crystal  symmetry  method  remark  result
MoSi2 on BeTe(001)  -  r2SCAN with HSE06 band edges  this method failed a lab check: a barrier's change between two contacts on one III–V crystal; this method failed a lab check: a barrier's change between two nitrides or other such compounds on Si or Ge  ΦBn 2.16 eV; ΦBp 0.244 eV
junction between In0.5Ga0.5As0.9375Sb0.0625 and In0.25Al0.75As0.625Sb0.375 on InP(001)  -  HSE06 with spin–orbit coupling  -  conduction band discontinuity ΔEc (positive if higher in In0.25Al0.75As0.625Sb0.375) 0.956 eV; valence band discontinuity ΔEv (positive if higher in In0.5Ga0.5As0.9375Sb0.0625) -0.0226 eV; calculated band gap of In0.5Ga0.5As0.9375Sb0.0625 0.562 eV; calculated band gap of In0.25Al0.75As0.625Sb0.375 1.50 eV
monolayer GeSe on 1T-TaS2  -  r2SCAN+rVV10 with HSE06 band edges  this method failed a lab check: a barrier's change between two contacts, against spectra  ΦBn 1.74 eV; ΦBp 0.127 eV
SrSnO3(010) (Pnma)/Ba3In2O6(001) (I4/mmm) stack  -  r2SCAN+rVV10 with HSE06 band edges  -  valence band discontinuity ΔEv (positive if higher in SrSnO3) -0.859 eV; conduction band discontinuity ΔEc (positive if higher in SrSnO3) 0.599 eV
AlInAs2(001) (P-4m2) [zincblende (100)]/SrSnO3(010) (Pnma) stack  -  r2SCAN+rVV10 with HSE06 band edges  -  valence band discontinuity ΔEv (positive if higher in AlInAs2) 2.33 eV; conduction band discontinuity ΔEc (positive if higher in AlInAs2) 0.151 eV
GaN(0001)A (P63mc)/6H SiC(0001)B interface, fit 4  -  r2SCAN+rVV10  -  W_sep 7.22 J/m2; shortest interatomic distance across the interface 1.88 Å
MoO3/SnS2 bilayer  -  r2SCAN+rVV10 with HSE06 band edges  this method failed a lab check: barrier for holes  valence band discontinuity ΔEv (positive if higher in SnS2) 2.27 eV
P-6m2 MoC(10-11) on P-6m2 TaN(10-11), fit 2  -  r2SCAN+rVV10  -  W_sep 6.69 J/m2; shortest interatomic distance across the interface 2.18 Å; ΔΦ (MoC relative to TaN) -0.280 eV
PaHfN2 (210) surface  P4/mmm  r2SCAN  -  vacuum work function 3.0 eV
1L SnS2 on a graphite electrode  -  r2SCAN+rVV10 with HSE06 band edges  this method failed a lab check: a barrier's change between two contacts, against spectra  ΦBn 0.259 eV; ΦBp 2.20 eV
KMgF3(100) (Pm-3m)/BaTiO3(100) (Amm2) stack  -  r2SCAN+rVV10 with HSE06 band edges  -  valence band discontinuity ΔEv (positive if higher in KMgF3) -3.90 eV; conduction band discontinuity ΔEc (positive if higher in KMgF3) 2.38 eV
Im-3m W(100) on P63mc AlN(10-10), fit 2  -  r2SCAN+rVV10  this method failed a lab check: work of separation  W_sep 3.26 J/m2
RbLuO2(0001) (R-3m)/KLuS2(0001) (R-3m) stack  -  r2SCAN+rVV10 with HSE06 band edges  -  valence band discontinuity ΔEv (positive if higher in RbLuO2) -0.570 eV; conduction band discontinuity ΔEc (positive if higher in RbLuO2) 1.32 eV
Fm-3m BaO(100) on Fm-3m CaS(100)  -  r2SCAN+rVV10 with HSE06 band edges  -  valence band discontinuity ΔEv (positive if higher in BaO) -1.04 eV; conduction band discontinuity ΔEc (positive if higher in BaO) -1.21 eV
Y5Ge3/Ge(001) Schottky contact  -  r2SCAN  -  interface energy E_int 0.210 J/m2
NaCl(100) (Fm-3m)/CsGeI3(11-20) (R3m) stack  -  r2SCAN+rVV10 with HSE06 band edges  -  valence band discontinuity ΔEv (positive if higher in NaCl) -2.33 eV; conduction band discontinuity ΔEc (positive if higher in NaCl) 3.29 eV
Ti4Re2Co3Be  P4/mmm  r2SCAN  -  net magnetic moment μ 0.0 μ_B/atom
Pd(111) on TiO2(110) (brookite structure)  -  r2SCAN+rVV10  this method failed a lab check: a work of adhesion's change between two substrates  W_sep 0.970 J/m2; work of adhesion (lesser of the work of separation and twice the metal surface energy) 0.965 J/m2; contact angle 119 °
Mn3Co4Al  Im-3m  r2SCAN  -  calculated band gap Eg 0.0 eV
Fm-3m CaO(100) on P63mc ZnO(10-10)  -  r2SCAN+rVV10 with HSE06 band edges  -  valence band discontinuity ΔEv (positive if higher in CaO) 0.106 eV; conduction band discontinuity ΔEc (positive if higher in CaO) 2.90 eV
ZrSi2 on SiGe(001)  -  r2SCAN  -  interface energy E_int 0.847 J/m2
V3B4(110) (Immm)/ZnSb2O6(100) (P42/mnm) interface  -  r2SCAN+rVV10  this method failed a lab check: work of separation  W_sep 3.24 J/m2
Ti4Tc2O  Fd-3m  r2SCAN  -  ΔEf -1.0 eV per atom
Ba3Be on amorphous HfO2  -  r2SCAN with HSE06 band edges  a learned potential made the glass; doubtful  ΦBp 4.55 eV